With PET-OMat-S (machine-learned potential), we obtain for a (010)-oriented surface of Fe-Pt-Pd-Ni compound Fe5PtPdNi3 (Amm2) (5.4 Å film) a surface energy of 2.26 J/m².

Calculations on the (10-10) surface of Pt3Cu (R-3m) (3.9 Å film) with MEAM (force field) yield a surface energy of 1.63 J/m².

Calculations on the (001) surface of HfTa4C5 (I4/m) (8.9 Å film) with hybrid DFT (HSE06) (remark: doubtful: it includes the strain energy of another functional's geometry) yield a surface energy of 1.71 J/m².

Calculations on a (001)-oriented surface of Y5GeTe4 (I4/m) (9.0 Å film) with PET-OMAD-S (machine-learned potential) yield a surface energy of 0.51 J/m².

Calculations on a (110)-oriented surface of SbPS4 (C2221) (5.4 Å film) with DFT (LDA) (remark: doubtful: it includes the strain energy of another functional's geometry) yield a surface energy of 0.10 J/m².

With DFT-PBEsol, we obtain for the (100) surface of Y2Pd2Ga (P4/mbm) (11.2 Å film) a surface energy of 1.45 J/m².

Calculations on the (10-10) surface of Y3PTe2 (P-3m1) (3.6 Å film) with r2SCAN+SOC yield a surface energy of 0.98 J/m².

Calculations on a (100)-oriented surface of Ti-Nb-Zn compound Ti2NbZn (I4/mmm) (5.9 Å film) with DFT (r2SCAN) yield a surface energy of 2.00 J/m².

With vdW-DF3-opt2, we obtain for the (001) surface of Zr2Zn3 (Cmcm) (8.4 Å film) (remark: doubtful: it includes the strain energy of another functional's geometry) a surface energy of 1.79 J/m².

Calculations on a (101)-oriented surface of Pd-Au-Al compound Pd2Au2Al (I4/mmm) (8.6 Å film) with hybrid DFT (HSE06) (remark: doubtful: it includes the strain energy of another functional's geometry) yield a surface energy of 1.41 J/m².

Calculations on a (010)-oriented surface of Fe-Co-Ga compound FeCo6Ga3 (P21/m) (8.0 Å film) with DFT-PBEsol yield a surface energy of 2.02 J/m².

With hybrid DFT (HSE06), we obtain for a (11-20)-oriented surface of HfZr3Sb2P2 (P3m1) (7.6 Å film) (remark: doubtful: it includes the strain energy of another functional's geometry) a surface energy of 1.65 J/m².

With WC, we obtain for a (100)-oriented surface of hafnium titanium chromium nitride (Hf2TiCrN4) (I-4m2) (10.9 Å film) (remark: doubtful: it includes the strain energy of another functional's geometry) a surface energy of 1.56 J/m².

Calculations on a (11-20)-oriented surface of lithium lutetium telluride (LiLuTe2) (P-3m1) (8.4 Å film) with PET-MAD-S 1.6 (machine-learned potential) yield a surface energy of 0.58 J/m².

With DFT (r2SCAN), we obtain for a (110)-oriented surface of tin cobalt germanide (SnCoGe) (F-43m) (14.5 Å film) a surface energy of 1.03 J/m².

Calculations on the (001) surface of V11Ir (Immm) (12.5 Å film) with vdW-DF-C09 (remark: doubtful: it includes the strain energy of another functional's geometry) yield a surface energy of 3.32 J/m².